First-principles data

Crystal	Case	Functional	Remark	Result
Cl* on Ru(0001) with 5.9 pre-adsorbed Cl* per nm²	1.02 nm² cell	rev-vdW-DF2	-	net Bader charge on the adsorbate -0.43 e; work function change on adsorption 0.25 eV; highest harmonic wavenumber of the adsorbate 260 cm-1
Ru(C5H5)2/TiC(100) (clean surface)	coverage 0.82 per nm², intact	r²SCAN+rVV10	-	net Bader charge on the adsorbate -0.01 e; work function change on adsorption -0.46 eV
Rh(Me-amd)(CO)2 adsorbed on Rh(111) precovered with 5.7 NH per nm²	1.57 nm² cell, Me-amd: N,N'-dimethylacetamidinate	rev-vdW-DF2	-	net Bader charge on the adsorbate -0.38 e; work function change on adsorption -0.25 eV; highest harmonic wavenumber of the adsorbate 3051 cm-1
Al(C2H5)3 on Al3Ta(110) with Al termination and an I precoverage of 5.0 per nm²	1.4 nm² cell	rev-vdW-DF2	an adsorbed state may be short-lived	net Bader charge on the adsorbate -0.05 e; work function change on adsorption 0.21 eV; highest harmonic wavenumber of the adsorbate 2983 cm-1
SiCl4 adsorbed on Si-terminated IrSi(011) (axes b < a < c) precovered with 19.1 Ir per nm²	1.57 nm² cell	rev-vdW-DF2	the surface itself rearranges	net Bader charge on the adsorbate 0.07 e; work function change on adsorption -0.58 eV; highest harmonic wavenumber of the adsorbate 604 cm-1
SiMe3(NMe2) adsorbed on bare Ge(111), with adatoms and rest atoms (2×2)	coverage 0.60 per nm², intact	r²SCAN+rVV10	-	net Bader charge on the adsorbate 0.15 e; vacuum level shift on adsorption -1.15 eV
atomic H on Al–Co-terminated CoAl(110) in the presence of 3.3 adsorbed CH2CHCH2 per nm²	0.91 nm² cell	rev-vdW-DF2	-	net Bader charge on the adsorbate -0.44 e; work function change on adsorption -0.08 eV; highest harmonic wavenumber of the adsorbate 1153 cm-1
H* on Ni-terminated delta-Ni2Si(100), axes b < a < c, pre-covered by 5.7 I*/nm²	1.05 nm² cell	rev-vdW-DF2	-	net Bader charge on the adsorbate -0.18 e; work function change on adsorption -0.11 eV; highest harmonic wavenumber of the adsorbate 1384 cm-1
SiHI2 adsorbed on Ni/Si-terminated NiSi(111) precovered with 1.9 acac per nm²	1.54 nm² cell, acac: acetylacetonate	rev-vdW-DF2	-	net Bader charge on the adsorbate -0.22 e; work function change on adsorption 0.28 eV; highest harmonic wavenumber of the adsorbate 2139 cm-1
clean Si0.5Ge0.5(100)-p(2×2) with buckled dimers and adsorbed Mo(CO)6	coverage 0.82 per nm², intact	r²SCAN+rVV10	one random arrangement of the alloy; at best metastable, as a reacted form is lower in r2SCAN+rVV10	net Bader charge on the adsorbate -0.09 e; vacuum level shift on adsorption -0.11 eV
Co(tmeda)Cl2 adsorbed on Co/Si-terminated CoSi(100) precovered with 6.4 Cl per nm²	1.56 nm² cell, tmeda: tetramethylethylenediamine	rev-vdW-DF2	-	net Bader charge on the adsorbate 0.25 e; work function change on adsorption -1.91 eV; highest harmonic wavenumber of the adsorbate 3060 cm-1
C2H6 on hydroxylated w-ZnO(0001) with 5.6 bridge-bonded OH per nm²	coverage 0.92 per nm², intact	r²SCAN+rVV10	the slab has an unscreened polarization field	net Bader charge on the adsorbate -0.03 e; vacuum level shift on adsorption 0.01 eV
CH3CHCH3 adspecies on the Al termination of Ni2Al3(10-11)	-	rev-vdW-DF2	-	net Bader charge on the adsorbate -0.76 e; work function change on adsorption (one adsorbate per 1.21 nm²) -0.05 eV; highest harmonic wavenumber of the adsorbate 2951 cm-1
acetylacetone (enol) adsorbed on GaN(10-10), with one F on each top Ga and one H on each top N	coverage 1.01 per nm², intact	r²SCAN+rVV10	-	net Bader charge on the adsorbate 0.04 e; vacuum level shift on adsorption -1.09 eV
Ni(CO) adsorbed on Si-terminated NiSi2(111) with 10.4 × 10¹⁴ atoms/cm² of predeposited Si	1.15 nm² cell	rev-vdW-DF2	-	net Bader charge on the adsorbate -0.20 e; work function change on adsorption 0.08 eV; highest harmonic wavenumber of the adsorbate 1985 cm-1
HCOO on acac-precovered Ir(211) (1.6 acac/nm²)	1.82 nm² cell, acac: acetylacetonate	rev-vdW-DF2	the layer rearranges into a lower form than its reference; the search may have missed a lower arrangement of the layer	net Bader charge on the adsorbate -0.54 e; work function change on adsorption -0.10 eV; highest harmonic wavenumber of the adsorbate 2959 cm-1